- unsupported (011) nanosheet comprising 12 cationic layers of orthorhombic Pca21-Hf0.5Zr0.5O2, polar c axis, alternating Hf/Zr planes, 1 × (F⁻ added to the positive face, O → F on the negative face) per 37 Å² surface cell: LDA on r2SCAN+rVV10 geometries (remark: not checked against measurements) surface energy per unit area (mean of both faces, relative to the crystal and free HF and H2O at 0 K) 1.08 J m⁻², ΔE vs. bulk m-phase (P21/c) and free HF and H2O at 0 K 253.9 meV per cation, bulk energy difference ΔE, parent phase minus monoclinic (P21/c) phase 43.3 meV per cation, vacuum level of the positively polarized surface relative to the negatively polarized surface 2.00 eV